Task: estimate the transition-state theory on HSE06-D3(BJ)//r²SCAN+rVV10 with a ωB97M-V cluster correction result for the reaction O-Mg(C5H5)* + N2H4 → O-Mg(NHNH2)* + CpH (co-reactant's ligand exchange; following O-H* + MgCp2 → O-Mg(C5H5)* + CpH; the grafted Mg is bonded to one O and one OH of the surface) on SiO$_{2}$(101) (α-cristobalite, 4.9 single silanols/nm²) (calculated in a cell of 1.63 square nanometers) (remark: r2SCAN+rVV10 missed its lab check on barriers; a lower path may exist).
Answer: log10 of the barrier-crossing rate in s⁻¹ per vacant site from the gas phase at 200 °C and 1 Torr -1.3, log10 of the barrier-crossing rate in s⁻¹ per vacant site from the gas phase at 300 °C and 1 Torr -0.8, log10 of the barrier-crossing rate in s⁻¹ per vacant site from the gas phase at 400 °C and 1 Torr -0.5, log10 of the first-order rate constant in s⁻¹ for barrier crossing from the adsorbed state at 100 °C -4.4, log10 of the first-order rate constant in s⁻¹ for barrier crossing from the adsorbed state at 200 °C -0.9 and log10 of the first-order rate constant in s⁻¹ for barrier crossing from the adsorbed state at 300 °C 1.4

Q: What does transition-state theory on r²SCAN+rVV10 give for the etch step (*Si)3SiCl + H2O(g) → (*Si)2SiCl(OH) + *SiH (H2O breaking the Si-Si back bond) on Cl-covered Si(111) with one adatom bound to each topmost Si (computational cell spanning 1.15 nm² in the surface plane) (remark: this method missed its lab check on barriers)?
A: The log₁₀ of the barrier-crossing rate (s⁻¹ per free site) from the gas phase at 25 °C and 1 Torr is -31.8, the log₁₀ of the barrier-crossing rate (s⁻¹ per free site) from the gas phase at 250 °C and 1 Torr is -17.2, the log₁₀ of the barrier-crossing rate (s⁻¹ per free site) from the gas phase at 600 °C and 1 Torr is -9.3 and the base-10 logarithm of the first-order rate constant in s⁻¹ for reaction of the adsorbed reactant at 25 °C is -25.8.

Q: What does transition-state theory on HSE06-D3(BJ)//r²SCAN+rVV10 with a CCSD(T) cluster correction give for the etch step (*Ge)SiH(OH)2 + H2O(g) → *GeH + SiH(OH)3(g) (H2O breaking the last Si-Ge back bond) on Ge(111), with one H on each top Ge atom (1.25 nm² cell) (remark: r2SCAN+rVV10 missed its lab check on barriers)?
A: The log₁₀ of the barrier-crossing rate (s⁻¹ per free site) from the gas phase at 25 °C and 1 Torr is -13.2, the log₁₀ of the barrier-crossing rate (s⁻¹ per free site) from the gas phase at 250 °C and 1 Torr is -6.6, the log₁₀ of the barrier-crossing rate (s⁻¹ per free site) from the gas phase at 600 °C and 1 Torr is -3.0, the base-10 logarithm of the first-order rate constant in s⁻¹ for reaction of the adsorbed reactant at 25 °C is -8.2, the base-10 logarithm of the first-order rate constant in s⁻¹ for reaction of the adsorbed reactant at 250 °C is 0.5 and the base-10 logarithm of the first-order rate constant in s⁻¹ for reaction of the adsorbed reactant at 600 °C is 5.1.